Computed values

Formula & Space group & System & Theory & Volume [Å³ per atom] \\
\hline
PtAg3 intermetallic & Pm-3m & - & EAM (force field) & 15.9 \\
GeSiSn & P3m1 & (0001) in-plane biaxial strain of +2% & HSE06 & 26.5 \\
F8MgNbO2V & Cm & - & HSE06+D3(BJ) & 14.8 \\
Mg2Ir3Zn3 & Amm2 & - & PET-MAD-S 1.6 (machine-learned potential) & 14.8 \\
ordered In0.25Ga0.5Al0.25P & P-42m & - & r2SCAN & 21.6 \\
NiSnO3 & R-3 & - & vdW-DF2 & 12.4 \\
ordered BaS0.25Se0.75 & P4/mmm & - & PBEsol & 34.3 \\
SrRhNiGa2 intermetallic & I-4m2 & - & rVV10 & 19.4 \\
Ta4Au intermetallic & Fmmm & (010) in-plane biaxial strain of -2% & r2SCAN & 17.5 \\
BC2Hg2 & I4/mmm & - & PET-OMat-S (machine-learned potential) & 14.4 \\
TaVTi4Ga2 intermetallic & I4/mmm & (001) in-plane biaxial strain of -2% & PBEsol & 15.3 \\
PdCu2Ga & P4/mmm & - & r2SCAN-L & 13.3 \\
As2In2KORb & Cm & - & r2SCAN & 26.9 \\
Cd3SSe2 & P31m & - & r2SCAN & 27.7 \\
ordered InAl0.5Ga0.5BP3 & P1 & - & r2SCAN+rVV10 & 18.5 \\
La6Al3Ga2Ge & C2 & - & HSE06 & 28.7 \\